First-principles data

Calculations on NbPdGe (P-6m2) with WC yield a V/N of 15.6 Å3/atom. With DFT (LDA), we obtain for CoSF (P3m1) a theoretical lowest direct bandgap of 1.014 eV. Calculations on NaRuF6 (R-3) with DFT (PBEsol) (remark: doubtful: it relaxed to a cell whose proportions differ from the given one's by over 8%) yield a Debye temperature from elastic wave velocities of 176.8 K. With MACE-MPA-0+D3(BJ) (machine-learned potential), we obtain for InGaAl3P5 (Imm2) (-1% biaxial strain in the (001) plane) a total energy per atom referenced to zero strain of 1.428 meV per atom and a mean in-plane normal stress in the tension-positive convention of -1.075 GPa. Calculations on MgHgSiGeAs4 (I-4) with DFT (PBEsol) yield a formation energy from the elements of -0.13 eV per atom. Calculations on rock-salt GaN (Fm-3m) (+4.5% biaxial strain in the (110) plane) with hybrid DFT (HSE06) yield a volumetric mass density of 6.940 g cm⁻³, an average distance from each atom to its closest neighbor of 2.136 Å, a minimum first-shell distance around N of 2.136 Å, a distance from N to its farthest first-shell neighbor of 2.199 Å and an out-of-plane strain normal to (110) of -1.587 %. Measurements on unstrained GaN (wurtzite, P63mc) find a density of 6.1 g/cm³ (300 K). With LAK, we obtain for RuP4 (C2221) a directionally averaged hole effective mass (harmonic mean) of 0.444 m_e. Calculations on Ba2LaTaO6 (R-3) (+2.4% biaxial strain in the (10-10) plane, other dimensions held) with MACE-MPA-0 (machine-learned potential) yield a total energy per atom referenced to zero strain of 14.69 meV per atom and a mean in-plane normal stress in the tension-positive convention of 5.742 GPa.